Simulation summary

(11-20) ScInO₃ surface (space group R3c), 5.4 Å film by MACE-MPA-0+D3(BJ) (machine-learned potential) => surface energy 1.60 J/m2
TiO₂ (anatase), (110) surface, 4.0 Å film by PET-OMat-S+D3(BJ) (machine-learned potential) => surface energy 1.74 J/m2; vs expt.: TiO2 (anatase, I41/amd): mean surface energy 0.74 J/m² (anhydrous surface)
(11-20) 4H-ZnS surface (space group P6₃mc), 3.8 Å film by DFT (PBEsol) => surface energy 0.42 J/m2
(010) Ba₂LaNbO₆ surface (space group C2/m), 9.2 Å film by DFT (PBE) => surface energy 1.03 J/m2
(110) full-Heusler MnCo₂Si surface, 7.8 Å film by DFT (PBE) (remark: doubtful: it includes the strain energy of another functional's geometry) => surface energy 2.11 J/m2
GaAl (space group C2/m), (100) surface, 18.9 Å film by PET-OMAD-S (machine-learned potential) => surface energy 0.68 J/m2
B20 NiSi (space group P213), (001) surface, 6.7 Å film by DFT (PBEsol) => surface energy 1.12 J/m2
(11-20) Cs₂SnF₆ surface (space group P-3m1), 6.3 Å film by DFT (PBEsol) => surface energy 0.25 J/m2
(001) MoRuNi surface (space group C2/m), 6.0 Å film by DFT (PBEsol) => surface energy 3.29 J/m2
TiCr2Si6 (space group C222), (001) surface, 19.0 Å film by rVV10 (remark: doubtful: it includes the strain energy of another functional's geometry) => surface energy 2.07 J/m2
(001) ZrAs₂ surface (space group Pnma), 9.0 Å film by DFT (PBEsol) => surface energy 1.45 J/m2
(010) ordered Sc₀.₈In₀.₂N surface (space group Immm), 4.6 Å film by DFT (PBE) => surface energy 1.00 J/m2